DFT results

[LAK] orthorhombic Pb2BiNbO6 in No. 25 (remark: doubtful): m_h* (harmonic average over directions) = 1.453 m_e
[mBJ] tetragonal GeSi5 in No. 119, -0.5% equibiaxial strain in (110): calculated energy gap = 1.2 eV
[PBE+U] Gd6Zn23Ge in Fm-3m: volume = 18 Å^3/atom
[r2SCAN+rVV10] Mo3ReS5Se3 in P3m1, +1.6% biaxial strain in the (0001) plane: net magnetic moment μ = 0.1 μ_B/atom
[RPBE] Sb in Pm-3m, at 0.5 GPa: compression modulus = 55 GPa; vs lab value: Sb (R-3m) at ambient pressure: bulk modulus 38 GPa (adiabatic, ultrasonics)
[rVV10] CdSnSe2 in P-6m2: N(E) within ~0.2 eV of E_F = 0.355 states/eV per atom
[PET-OMat-S (machine-learned potential)] monoclinic TaVW2 in No. 10: E_f = -0.1 eV atom⁻¹
[PET-MAD-S 1.6 (machine-learned potential)] rhombohedral BaSrF2I2 in No. 166: elastic stiffness c44 = 1.65 GPa
[PBE] rhombohedral Mg2HfGeO6 in No. 146: E_f = -2.6 eV atom⁻¹
[PBE+D3(BJ)] trigonal sulfur in No. 152: m_e* = 1.30 m_e
[PET-OMat-S (machine-learned potential)] MoRu2Ni2Al4 in P3m1: elastic stiffness c44 = 41.25 GPa, Poisson's ratio (Voigt–Reuss–Hill average) = 0.440
[LDA] hexagonal Ni7Al2Ga2 in No. 187, -3% biaxial strain in (0001), no Poisson relaxation: N(E) within ~0.4 eV of E_F = 0.568 states/eV per atom